r2SCAN meta-GGA gives bulk GaAs (F-43m) in which 3.12% of the gallium sites are occupied by titanium (impurity density 6.9×10²⁰ cm⁻³) (periodic array of neutral dopants, at the undoped r2SCAN lattice, site symmetry -42m, no spin-orbit coupling) (remark: not checked against measurements; another form is close in energy, and other methods may prefer it) a theoretical mean energy of the second-lowest majority-spin Ti d gap level relative to the VBM of 1.03 eV, a theoretical bottom of the second-lowest majority-spin Ti d level in the gap (above the valence band edge) of 0.97 eV, a theoretical top of the second-lowest majority-spin Ti d level in the gap (above the valence band edge) of 1.10 eV, a filling of the second-lowest in-gap Ti d level (majority spin) of 0.0 % and a share on Ti of the second-lowest majority-spin Ti d level in the gap of 79 %.